Computed values

Compound & Space group & Method & Elastic constant C$_{11}$ [GPa] & Elastic constant C$_{12}$ [GPa] & Elastic constant C$_{13}$ [GPa] & Elastic constant C$_{33}$ [GPa] & Elastic constant C$_{44}$ [GPa] & Elastic constant C$_{66}$ [GPa] \\
\hline
SnVO$_{4}$ & I4$_{1}$md & r2SCAN+U and HSE06 & 465 & 25.5 & 171 & 433 & 118 & 42.9 \\